Calculated properties

r2SCAN meta-GGA predicts that Sc2Re3Si4 (P21/c) has a ρ_calc of 9.36 g/cm³, a formation energy with respect to competing phases of 10 meV/atom, an E_coh per atom of 6.14 eV atom⁻¹ and a total density of states (TDOS) at EF of 0.47 per eV per atom.

r2SCAN meta-GGA predicts that orthorhombic sodium lutetium germanate (Pnma, #62) has a ρ_calc of 5.96 g/cm³, a formation energy with respect to competing phases of -34 meV/atom and an E_coh per atom of 5.62 eV atom⁻¹.

r2SCAN meta-GGA predicts that trigonal SnIn7Ca (P3m1, #156) has a ρ_calc of 6.62 g/cm³, an E_coh per atom of 2.61 eV atom⁻¹ and a total density of states (TDOS) at EF of 0.41 per eV per atom.

DFT (PBEsol) gives cubic PtOsScLu (F-43m, #216) a ρ_calc of 14.36 g/cm³ and a total density of states (TDOS) at EF of 0.25 per eV per atom.

r2SCAN meta-GGA predicts that tetragonal Al2Ga2La (I4/mmm, #139) has a ρ_calc of 5.44 g/cm³, a formation energy with respect to competing phases of -17 meV/atom, an E_coh per atom of 3.91 eV atom⁻¹ and a total density of states (TDOS) at EF of 0.45 per eV per atom.

r²SCAN+rVV10 gives tetragonal In4Mg5Li6Cl20 (I4/mmm, #139) a ρ_calc of 2.96 g/cm³, a formation energy with respect to competing phases of 25 meV/atom and an E_coh per atom of 3.48 eV atom⁻¹.

r2SCAN meta-GGA gives LiPd2CuH (P4/mmm) a ρ_calc of 8.50 g/cm³, an E_coh per atom of 3.48 eV atom⁻¹ and a total density of states (TDOS) at EF of 0.239 per eV per atom.

r2SCAN meta-GGA predicts that BeGa2I4 (P21) has a ρ_calc of 4.34 g/cm³, a formation energy with respect to competing phases of 68 meV/atom and an E_coh per atom of 2.52 eV atom⁻¹.